Calculated properties

According to LDA, AlGaTeSe4 (space group I-4, No. 82) (remark: doubtful: it includes the strain energy of another functional's geometry) has an excess enthalpy over a mechanical mixture of I4/m Al2TeSe4 and I4/m Ga2TeSe4 of 1.364 meV/atom.